Calculated properties

Crystal & Symmetry & Functional & Remark & E − E(P63/mmc) [meV/atom] \\
\hline
silver & R3̄m & revPBE & doubtful: it includes the strain energy of another functional's geometry & 0.73 \\